Task: estimate the PBEsol result for rhombohedral BaPdAgGa (R3m, No. 160).
Answer: lowest optical-branch frequency at the BZ center (negative for an imaginary mode) 56.34 cm⁻¹

Task: estimate the PET-OMat-S (machine-learned potential) result for tetragonal CoPtNi2 (I-4m2, No. 119).
Answer: lowest optical-branch frequency at the BZ center (negative for an imaginary mode) 150.5 cm⁻¹

Q: What does Stillinger-Weber (force field) give for Zn5Hg2Se7 (R3m)?
A: The lowest optical-branch frequency at the BZ center (negative for an imaginary mode) is 23.81 cm⁻¹.

Q: What does PBEsol give for cubic SnP2 (Pa-3, No. 205)?
A: The lowest optical-branch frequency at the BZ center (negative for an imaginary mode) is 60.32 cm⁻¹.

Task: estimate the CHGNet 0.3.0+D3(BJ) (machine-learned potential) result for triclinic CH7F5N6O2S (P-1, No. 2) (at 3 GPa) (remark: doubtful: it relaxed to a cell whose proportions differ from the given one's by over 8%).
Answer: lowest optical-branch frequency at the BZ center (negative for an imaginary mode) 59.86 cm⁻¹

Q: What does PET-OMat-S (machine-learned potential) give for tetragonal ordered NbMn2Ge0.5Si0.5 (P4/mmm, No. 123)?
A: The lowest optical-branch frequency at the BZ center (negative for an imaginary mode) is 144.7 cm⁻¹.

Task: estimate the PET-MAD-S 1.6 (machine-learned potential) result for orthorhombic TaOsP (Pnma, No. 62).
Answer: lowest optical-branch frequency at the BZ center (negative for an imaginary mode) 85.41 cm⁻¹

Q: What does MACE-MPA-0 (machine-learned potential) give for trigonal RbIrBiO6 (P312, No. 149)?
A: The lowest optical-branch frequency at the BZ center (negative for an imaginary mode) is 44.73 cm⁻¹.

Task: estimate the rVV10 result for C5H4Br2OS2 (C2/c) (at 3 GPa).
Answer: lowest optical-branch frequency at the BZ center (negative for an imaginary mode) 47.70 cm⁻¹

Task: estimate the MACE-MPA-0 (machine-learned potential) result for orthorhombic FeCo3Pd (Imm2, No. 44).
Answer: lowest optical-branch frequency at the BZ center (negative for an imaginary mode) 99.06 cm⁻¹

Task: estimate the MACE-MPA-0 (machine-learned potential) result for tetragonal Al2Sc3Ga2N7 (I4mm, No. 107).
Answer: lowest optical-branch frequency at the BZ center (negative for an imaginary mode) -171.0 cm⁻¹

Task: estimate the LDA result for rhombohedral ZnSnO3 (R32, No. 155).
Answer: lowest optical-branch frequency at the BZ center (negative for an imaginary mode) 121.4 cm⁻¹

Task: estimate the PET-OMAD-S+D3(BJ) (machine-learned potential) result for trigonal Rb3Cl2Br (P-3m1, No. 164).
Answer: lowest optical-branch frequency at the BZ center (negative for an imaginary mode) 56.26 cm⁻¹

Q: What does HSEsol+SOC give for cubic Pb3MgO (Pm-3m, No. 221)?
A: The lowest optical-branch frequency at the BZ center (negative for an imaginary mode) is -61.04 cm⁻¹.

Task: estimate the PBEsol result for tetragonal Fe7Pt (I4/mmm, No. 139).
Answer: lowest optical-branch frequency at the BZ center (negative for an imaginary mode) 143.4 cm⁻¹

Q: What does PET-OMat-S (machine-learned potential) give for cubic Tm3PbGe (Pm-3m, No. 221)?
A: The lowest optical-branch frequency at the BZ center (negative for an imaginary mode) is 27.90 cm⁻¹.

Q: What does PET-OMat-S (machine-learned potential) give for triclinic ordered Mo0.5W0.5Cr5 (P-1, No. 2)?
A: The lowest optical-branch frequency at the BZ center (negative for an imaginary mode) is 148.8 cm⁻¹.

Task: estimate the AM05 result for rhombohedral LiLaSe2 (R-3m, No. 166).
Answer: lowest optical-branch frequency at the BZ center (negative for an imaginary mode) 123.8 cm⁻¹

Task: estimate the MACE-MPA-0 (machine-learned potential) result for tetragonal Mn2Pt3Ni5 (P4/mmm, No. 123).
Answer: lowest optical-branch frequency at the BZ center (negative for an imaginary mode) 47.24 cm⁻¹

Q: What does PBEsol give for Mo2RhNi8 (C2/m)?
A: The lowest optical-branch frequency at the BZ center (negative for an imaginary mode) is 134.9 cm⁻¹.

Q: What does PBEsol give for rhombohedral RbNCO (R3m, No. 160)?
A: The lowest optical-branch frequency at the BZ center (negative for an imaginary mode) is 100.9 cm⁻¹, the average ε_∞ is 2.071, the long-wavelength refractive index n_∞ averaged over polarisation directions is 1.439 and the n_e − n_o is 0.213.

Q: What does SevenNet-l3i5 (machine-learned potential) give for trigonal Sc3TiSn2N2 (P3m1, No. 156)?
A: The lowest optical-branch frequency at the BZ center (negative for an imaginary mode) is 60.95 cm⁻¹.

Q: What does MACE-MPA-0 (machine-learned potential) give for orthorhombic YNiSn2 (Cmcm, No. 63)?
A: The lowest optical-branch frequency at the BZ center (negative for an imaginary mode) is -37.13 cm⁻¹.

Task: estimate the PET-OMAD-S (machine-learned potential) result for tetragonal YTiPt2 (P4/mmm, No. 123).
Answer: lowest optical-branch frequency at the BZ center (negative for an imaginary mode) 72.41 cm⁻¹